DFT results

- amorphous Ga30Ge8Se62: r²SCAN+rVV10 (remark: a learned potential made the glass) mass density 4.652 g/cm^3, elastic modulus (E) 31.2 GPa, mean coordination number ⟨r⟩ 3.06, mean bond length 2.432 Å, formation energy -0.481 eV/atom
- amorphous Ge6As10Te76Se8: r²SCAN with HSE06's shift (remark: a learned potential made the glass) optical constant n at 1550 nm 4.507
- amorphous Sn63Zn26In11 oxide: r²SCAN with HSE06's shift (remark: a learned potential made the glass) optical constant n at 633 nm 2.094
- amorphous 35.5Al2O3·38.7HfO2·16.9La2O3·8.9Y2O3: DFT-r2SCAN (remark: a learned potential made the glass) static relative permittivity εr 15.7
- amorphous Ge11As16Te73: r²SCAN with HSE06's shift (remark: a learned potential made the glass) optical constant n at 1550 nm 4.570
- amorphous Ge43Si19Te38: r²SCAN with HSE06's shift (remark: a learned potential made the glass; this method failed a lab check: Tauc gap, between like materials) calculated Tauc-plot optical bandgap 0.639 eV
- amorphous (SnO2)0.734(In2O3)0.152(Ga2O3)0.114: DFT-r2SCAN (remark: a learned potential made the glass) static relative permittivity εr 14.1
- amorphous Si23Se77: DFT-r2SCAN (remark: a learned potential made the glass) static relative permittivity εr 6.43
- amorphous 45.4In2O3·46.2GeO2·8.5Al2O3: DFT-r2SCAN (remark: a learned potential made the glass) static relative permittivity εr 13.8
- amorphous Si66Al17Y17 oxynitride with 45% N: r²SCAN with HSE06's shift (remark: a learned potential made the glass) calculated Tauc-plot optical bandgap 4.56 eV, optical constant n at 633 nm 1.865
- amorphous Si0.54B0.46O1.18N0.393: r²SCAN+rVV10 (remark: a learned potential made the glass) mass density 2.169 g/cm^3, elastic modulus (E) 68.7 GPa, mean cation coordination number 3.49, mean bond length 1.555 Å, formation energy -2.25 eV/atom
- amorphous 38.9SnO2·33.3SiO2·11.1In2O3·16.7MgO: r²SCAN with HSE06's shift (remark: a learned potential made the glass) calculated Tauc-plot optical bandgap 3.21 eV, optical constant n at 633 nm 1.844
- amorphous 50.4Ta2O5·37.6SiO2·12SrO: r²SCAN+rVV10 (remark: a learned potential made the glass) mass density 5.918 g/cm^3, elastic modulus (E) 72.0 GPa, mean cation coordination number 5.32, mean bond length 1.970 Å, formation energy -3.04 eV/atom
- amorphous HfO1.106N0.596: DFT-r2SCAN (remark: a learned potential made the glass) static relative permittivity εr 23.2
- amorphous 48.2BaO·20.5B2O3·31.3SiO2: r²SCAN+rVV10 (remark: a learned potential made the glass) mass density 3.940 g/cm^3, mean cation coordination number 5.22, mean bond length 2.293 Å, formation energy -3.01 eV/atom
- amorphous 59.6SiO2·34CaO·6.4Al2O3: r²SCAN+rVV10 (remark: a learned potential made the glass) mass density 2.664 g/cm^3, elastic modulus (E) 71.1 GPa, mean cation coordination number 4.70, mean bond length 1.970 Å, formation energy -3.15 eV/atom
- amorphous Zr63Si29Hf8 oxide: r²SCAN+rVV10 (remark: a learned potential made the glass) mass density 4.904 g/cm^3, elastic modulus (E) 122 GPa, mean cation coordination number 5.76, mean bond length 2.025 Å, formation energy -3.44 eV/atom
- amorphous Sb48As10Te27Se15: r²SCAN+rVV10 (remark: a learned potential made the glass) mass density 5.727 g/cm^3, elastic modulus (E) 23.4 GPa, mean coordination number ⟨r⟩ 2.74, mean bond length 2.792 Å, formation energy 0.00310 eV/atom
- amorphous Si56Al17Zn15Na12 oxide: DFT-r2SCAN (remark: a learned potential made the glass) static relative permittivity εr 5.85
- amorphous Si74H26 (at.%, 2.096 g/cm3): r²SCAN+rVV10 (remark: a learned potential made the glass) elastic modulus (E) 81.8 GPa, mean coordination number ⟨r⟩ 4.00, mean bond length 2.340 Å, formation energy 0.213 eV/atom, pressure 1.9 GPa
- amorphous 78.3HfO2·15.9GeO2·5.8Nb2O5: DFT-r2SCAN (remark: a learned potential made the glass) static relative permittivity εr 17.9
- amorphous Si66Zn34 oxide: DFT-r2SCAN (remark: a learned potential made the glass) static relative permittivity εr 5.93
- amorphous Si38Al37Zr25 oxynitride with 33% N: DFT-r2SCAN (remark: a learned potential made the glass) static relative permittivity εr 11.8
- amorphous Si0.51Y0.19Mg0.18Al0.12O1.253N0.275: DFT-r2SCAN (remark: a learned potential made the glass) static relative permittivity εr 9.14